[PBEsol+DMFT] quaternary Heusler CrFeCoGe [F-43m], (110) surface, 6.0 Å film: largest screened d-shell local moment in the paramagnetic phase = 3.253 Bohr magnetons, largest instantaneous d-shell magnetic moment = 3.561 Bohr magnetons
[PET-MAD-S 1.6 (machine-learned potential)] rhombohedral AlGa3NP3 [R3m], neutral phosphorus vacancy (V_P) (site 3 of 3), 32-atom cell, from the pure elements: formation energy = 3.14 eV
[r2SCAN] trigonal Ca4Sr2Ba [P3m1], neutral barium antisite on the calcium site (Ba_Ca) (next to 3 Ba, 6 Ca and 3 Sr), 28-atom cell, from the pure elements: formation energy = 0.02 eV
[vdW-DF-C09] trigonal ZrTaCSn (11-20) surface [P-3m1], 8.2 Å film: mean density of states in a window of roughly ±0.2 eV centred on E_F = 0.485 states/eV per atom
[WC] CaCoMnGe2 [I-4m2]: calculated band gap E_g = 0.00 eV
[PBEsol] MoNi9Ga2 [P4/mmm], neutral Ga vacancy, 48-atom cell, from the pure elements: formation energy = 3.21 eV
[PBEsol] LaPtRhGe2 [P4/nmm], (100) surface, 4.3 Å film: surface energy per unit area = 1.37 J m⁻²
[rVV10] YGaI4 [C2/m]: bulk modulus B_0 = 15 GPa
[HSE06] orthorhombic Ru3Cr (100) surface [Pmmn], 8.4 Å film: vacuum work function = 4.62 eV
[PET-OMat-S (machine-learned potential)] Co4PdNi [P-6m2], neutral Pd vacancy, 54-atom cell, from the pure elements: formation energy = 0.79 eV
[HSE06] trigonal dimolybdenum carbide [P-31m], iron replacing molybdenum (Fe_Mo), 1 in 18: ΔE_sub = 0.65 eV
[TASK] cubic CoIrHfSc [F-43m]: net spin moment = 0.26 μB per atom